Computed values

formula & space group & system & theory & volume per atom [Å³ per atom] \\
\hline
HfTiAu8Zn6 & Cmmm & +1.2% uniaxial strain along [100] & r2SCAN meta-GGA & 16 \\
AlCoGe & P42/mmc & - & r2SCAN meta-GGA & 14 \\
Pt2S3Se3Sn & P3m1 & - & SCAN+rVV10 & 21 \\
Bi2CoLa4 & I4/mmm & - & r2SCAN meta-GGA & 32 \\
Al5Cu3Ru & I-4m2 & under uniaxial strain of +1.2% in the [100] direction & DFT (PBEsol) & 15 \\
Pt5CuP & P4/mmm & +0.75% biaxial strain in the (001) plane & vdW-DF-C09 & 15 \\
BaNi3Si & P4/nmm & - & DFT (PBEsol) & 16 \\
Ni7Pt & P-6m2 & under biaxial strain of -1.2% in the (0001) plane & DFT (PBEsol) & 11 \\